Computed values

compound  symmetry  system  theory  remark  result
orthorhombic MgZrRh  #62  (0 0 1) face, 12.2 Å thick layer  r2SCAN+rVV10  -  DOS within ~0.2 eV of E_F 0.673 states/eV per atom
trigonal HfPd2P2  #164  (11-20) face, 5.8 Å thick layer  HSE06  -  DOS within ~0.2 eV of E_F 0.263 states/eV per atom
orthorhombic FePd3Cu  #63  (1 0 0) face, 3.9 Å thick layer  LDA  -  DOS within ~0.2 eV of E_F 0.887 states/eV per atom; maximum local spin moment 3.370 μB
tetragonal Zr4RuRh  #123  (1 1 0) face, 9.3 Å thick layer  PBEsol  -  DOS within ~0.2 eV of E_F 0.951 states/eV per atom
MgY4Zn2Al  R-3m  -  HSEsol  -  DOS within ~0.2 eV of E_F 0.709 states/eV per atom
Ru4CuAl5  -  (110)-oriented slab, parent-cubic {310} orientation, thickness of about 9 Å, with replacement of the outermost ruthenium by platinum  BEEF-vdW  -  DOS within ~0.2 eV of E_F 0.442 states/eV per atom
RhPdO2  R-3m  (10-10) surface, 5.2 Å film  rev-vdW-DF2  -  DOS within ~0.2 eV of E_F 0.636 states/eV per atom
hexagonal MoPt3Ni3  #176  (0001) face, 6.4 Å thick layer  vdW-DF2  -  DOS within ~0.2 eV of E_F 0.983 states/eV per atom
orthorhombic Cu2AsSe2S  #36  (0 1 0) face, 7.3 Å thick layer  r²SCAN  -  DOS within ~0.2 eV of E_F 0.565 states/eV per atom
trigonal La3Bi2Te  #164  (11-20) face, 6.9 Å thick layer  r²SCAN  -  DOS within ~0.2 eV of E_F 0.487 states/eV per atom
orthorhombic ScAu2Si  #63  (0 0 1) face, 13.9 Å thick layer  r²SCAN  -  DOS within ~0.2 eV of E_F 0.446 states/eV per atom
LaPtAlSi2  I4mm  (100) surface, 6.5 Å film  HSE06  -  DOS within ~0.2 eV of E_F 0.345 states/eV per atom
orthorhombic Ta2NbP  #63  (0 1 0) face, 4.8 Å thick layer  HSE06  -  DOS within ~0.2 eV of E_F 0.790 states/eV per atom
monoclinic Cu6Zn5Ge  #10  (0 0 1) face, 6.4 Å thick layer  vdW-DF3-opt1  doubtful  DOS within ~0.2 eV of E_F 0.324 states/eV per atom
tetragonal Co3Pt2Al  #123  (1 1 0) face, 7.6 Å thick layer  PBEsol  -  DOS within ~0.2 eV of E_F 1.343 states/eV per atom; spin polarization around the Fermi energy -56.87 %; maximum local spin moment 2.037 μB
monoclinic LaPd2Sn2  #12  -  r²SCAN  -  DOS within ~0.2 eV of E_F 0.501 states/eV per atom